DFT results

We ran PBEsol ΔSCF on r²SCAN geometries on a defect pair of a hydrogen interstitial defect and the oxygen vacancy in monoclinic zirconia (space group P21/c) (charge +1, on the O site with 3 Zr at 2.05 to 2.16 Å, atom: Zr with 6 O at 2.04 to 2.19 Å and 1 H at 2.18 Å, 2.1 Å from the defect) (remark: such values missed their lab check, which had only other elements; the H fills the vacancy) and found that its Zr 3d binding energy shift with respect to the pristine bulk is 0.30 eV.